corundum-type V2O3 in R-3c / rMS-RPBEl / average DOS within approximately ±0.4 eV of the Fermi level: 0.430 states/eV per atom / DOS spin polarization near EF: 98.18 % / maximum local spin moment: 1.912 μ_B; vs measured: ordered moment = 1.2 μB (for V)